When Ca₂Cu₉Sc in C2/m, No. 12 is calculated with r2SCAN+D3(BJ)-ATM, the volume is 15 Å³ per atom.

When KO₆Ru₂Sc in Imm2, No. 44 is calculated with SevenNet-l3i5 (machine-learned potential), the volume is 12 Å³ per atom.

We ran SevenNet-l3i5 (machine-learned potential) on CaPuO4 in R-3m and found that its volume is 13 Å³ per atom.

When BiO₂Pr₂ in I4/mmm, No. 139 is calculated with DFT-PBEsol, the volume is 21 Å³ per atom.